Computed values

G₀W₀@r2SCAN predicts that sodium hexafluoroniobate in R-3 has a smallest vertical quasi-particle gap at the G₀W₀ level with an r²SCAN reference of 10.43 eV and a r2SCAN-based G0W0 direct–fundamental gap difference of 0.00 eV.
G₀W₀@r2SCAN predicts that alpha-lithium aluminate has a smallest vertical quasi-particle gap at the G₀W₀ level with an r²SCAN reference of 10.30 eV and a r2SCAN-based G0W0 direct–fundamental gap difference of 0.12 eV.